Calculated properties

r2SCAN run on aluminum nitride (AlN), neutral H at an interstitial site (H_i), supercell of 48 atoms finished: net spin moment of the cell = 1 μB, largest spin moment on one atom = 0.295 μB
r2SCAN run on hexagonal Mg2Hf3O8 (space group #186), In on the Mg site (In_Mg) (4-fold site), on 1 of 4 sublattice sites (remark: doubtful: the moment doesn't fit the electron count, so bands are partly filled on this k-mesh) finished: net spin moment of the cell = 0.874 μB, largest spin moment on one atom = 0.311 μB
PBE run on trigonal MgZn2S3 (space group #156), neutral Zn vacancy defect (Vac_Zn) (site 2 of 2), +1% biaxial strain in the (0001) plane (cubic {111}), 24-atom supercell (remark: doubtful: the moment doesn't fit the electron count, so bands are partly filled on this k-mesh) finished: net spin moment of the cell = 1.61 μB, largest spin moment on one atom = 0.216 μB
PBEsol run on hexagonal Sn3Ge3N8 (space group #174), neutral Sn vacancy defect (Vac_Sn), supercell of 28 atoms finished: net spin moment of the cell = 4 μB, largest spin moment on one atom = 0.887 μB
PBEsol run on MoS2, Fe substituting for Mo in a sheet, 1 in 12 (remark: doubtful) finished: net spin moment of the cell = 2 μB
PBEsol run on cubic Li3BaGaTe4 (space group #215), neutral Te-on-Li antisite defect (Te_Li), supercell of 36 atoms finished: net spin moment of the cell = 1 μB, largest spin moment on one atom = 0.211 μB
optB88-vdW run on orthorhombic In2Ga2P3Sb (space group #35), neutral Ga-on-Sb antisite defect (Ga_Sb), supercell of 32 atoms finished: net spin moment of the cell = 0.072 μB, largest spin moment on one atom = 0.018 μB
PBE run on monoclinic HfSnGe2O8 (space group #5), neutral Ge vacancy defect (Vac_Ge) (site 1 of 2), supercell of 24 atoms finished: net spin moment of the cell = 4 μB, largest spin moment on one atom = 0.816 μB